DFT results

Within MACE-MPA-0 (machine-learned potential), Cu₂ZnSiTe₃S (Pc) is found to have a cell volume per atom of 25.2 Å³/atom. Ta₄BaC₆ (P4/mmm) was studied in GGA-PBEsol, where its mean density of states in a window of roughly ±0.4 eV centred on E_F equals 0.551 states/eV per atom. Within HSE12s, CdBeSi₂As₄ (I4̄) (remark: doubtful) is found to have a m_e* of 0.32 m₀. Pd₂TiZrSi₂ (R3m) was studied in GGA-PBEsol, where its ΔH_f equals -0.75 eV/atom. Within GGA-PBEsol, AgMnHf (I4mm) is found to have a D_calc of 11.31 g/cm³, a mean nearest-neighbor separation of 2.748 Å, a cell length a of 3.312 Å, a unit-cell parameter c of 9.134 Å and a mean distance between the manganese site and the 12 closest atoms of 2.908 Å. Within HSEsol, Al₅RhNb (P4/mmm) is found to have a mean density of states in a window of roughly ±0.2 eV centred on E_F of 0.326 states/eV per atom. beta-TaNO (P2₁/c) (+0.75% shear, axes [001] and [010]) was studied in HSE06, where its mean nearest-neighbor separation equals 2.022 Å, its d_min(Ta–first shell) equals 2.007 Å and its distance from Ta to its farthest first-shell neighbor equals 2.170 Å. Within mBEEF, Ni₅IrTaTi (Pmm2) (biaxial ε_∥ = -0.5%, (010) plane) (remark: doubtful: the average over energy may be far from the value at the Fermi level itself, and can even change the other way) is found to have a mean density of states in a window of roughly ±0.2 eV centred on E_F of 0.332 states/eV per atom. SnCd2HgS4 (I-42m) was studied in MN15, where its E_onset (α = 10 μm⁻¹) equals 3.622 eV, its reflectivity R(λ = 589 nm) equals 17.47 %, its refractive index at a wavelength of 589 nm equals 2.436, its absorption index k at 589 nm equals 0.000, its refractive index at a wavelength of 193 nm equals 2.528 and its absorption index k at 193 nm equals 0.978. Within PET-OMat-S+D3(BJ) (machine-learned potential), CH₇P₇O₄ (Pc) (biaxial ε_∥ = +2%, (100) plane) is found to have a cell volume per atom of 14.5 Å³/atom. Mg₃Co₂Y (P6/mmm) was studied in HSE03, where its C44 equals 44.84 GPa and its highest spin moment of any atom equals 1.907 μB. AlCsAsH (P3m1) (biaxial ε_∥ = +2.4%, (0001) plane) was studied in GW (G₀W₀@PBE), where its calculated lowest direct bandgap equals 2.354 eV. Zn₇MgTe₈ (I4̄2m) was studied in PET-OMAD-S (machine-learned potential), where its frequency of the lowest Γ-point optical mode (negative values denote imaginary frequencies) equals 44.98 cm⁻¹. As measured, MnAl (τ, P4/mmm) has an ordered moment of 1.94 μB (for Mn). Within r2SCAN+SOC, MnAl (Pm-3m) is found to have a mean density of states in a window of roughly ±0.2 eV centred on E_F of 0.511 states/eV per atom, a highest spin moment of any atom of 3.277 μB and a maximum absolute site-resolved orbital moment m_orb of 0.013 μB. Within PET-OMat-S (machine-learned potential), Sn₂IrMg (Cmcm) is found to have a bulk modulus B of 92 GPa. AlFe₂Hf (Fm3̄m) (-2% [110] uniaxial strain) was studied in r²SCAN, where its mean density of states in a window of roughly ±0.2 eV centred on E_F equals 0.911 states/eV per atom, its average Fermi velocity equals 2.050 10⁵ m/s, its near-E_F spin polarization equals -90.64 %, its highest spin moment of any atom equals 0.616 μB, its strain energy equals -3.977 meV per atom and its σ_uniaxial (tensile > 0) equals -5.261 GPa. Co₂IrSc (P4/mmm) (constrained to the ScIrRh₂ lattice) was studied in r²SCAN, where its mean nearest-neighbor separation equals 2.758 Å and its mean distance between the cobalt site and the 12 closest atoms equals 2.760 Å. Within PET-OMat-S (machine-learned potential), ScLa₃Sb₅ (P6₃/mcm) is found to have a C44 of 26.71 GPa, an isotropic Poisson ratio (VRH) of 0.271, an aggregate compressional wave velocity V_P of 3.822 km s⁻¹, a polycrystalline transverse sound velocity of 2.143 km s⁻¹ and a Debye temperature from elastic constants of 232.1 K. Fe₂HfB₂ (I4/mmm) (biaxial ε_∥ = +1.5%, (001) plane) was studied in mBEEF, where its mean density of states in a window of roughly ±0.4 eV centred on E_F equals 0.362 states/eV per atom, its highest spin moment of any atom equals 1.882 μB, its strain energy equals 7.537 meV per atom and its average in-plane stress (tensile positive) equals 7.959 GPa. Within r²SCAN, Hf₅Sc (Cm) (pressure: 1 GPa) is found to have a mean density of states in a window of roughly ±0.2 eV centred on E_F of 0.647 states/eV per atom. Within r²SCAN, Si₃As₄ (P4̄3m) (-4.5% [111] uniaxial strain) is found to have a calculated lowest direct bandgap of 0.426 eV. NiCo₂Fe (I4/mmm) was studied in BLYP, where its cell volume per atom equals 11.6 Å³/atom. Within LDA, Mn₂PdGaN (P4/mmm) (remark: not the ground state) is found to have a mean density of states in a window of roughly ±0.2 eV centred on E_F of 0.671 states/eV per atom, a near-E_F spin polarization of -13.07 % and a highest spin moment of any atom of 1.603 μB. Ag7Ni2Sn3 (P3m1) was studied in PET-OMat-S (machine-learned potential), where its cell volume per atom equals 18.8 Å³/atom. Within GGA-PBEsol, Al₄Co₃Ru (P4/mmm) is found to have a calculated band gap E_g of 0.00 eV. Within HSE06, YSb₂O₄Cl (P4/mmm) is found to have a ΔH_f of -2.10 eV/atom. Within r²SCAN, CaCoGe (C2/m) (at 6 GPa) is found to have a cell volume per atom of 18.0 Å³/atom. RbVOCl4 (C2) was studied in HSE06+D3(BJ), where its calculated band gap E_g equals 2.57 eV. WV₂CrN₄ (P3m1) (ordered P3m1 structure with 9% unlike-atom pairs) was studied in SevenNet-0 (machine-learned potential), where its cell volume per atom equals 9.1 Å³/atom. Within rev-vdW-DF2, PtSeBr (C2/m) (remark: doubtful: it relaxed to a cell whose proportions differ from the given one's by over 8%) is found to have a ΔH_f of -0.34 eV/atom. As measured, N (P63/mmc) has a = 4.047, c = 6.683 Å (β, hexagonal). Within HSE06+D3, elemental nitrogen (P6₃/mmc) (remark: doubtful: two programs disagree under rev-vdW-DF2) is found to have a unit-cell parameter c of 7.425 Å. SiCoGe (Pnma) (+1% [010] uniaxial strain) was studied in r²SCAN, where its mean density of states in a window of roughly ±0.4 eV centred on E_F equals 0.574 states/eV per atom, its strain energy equals 0.803 meV per atom and its σ_uniaxial (tensile > 0) equals 1.828 GPa.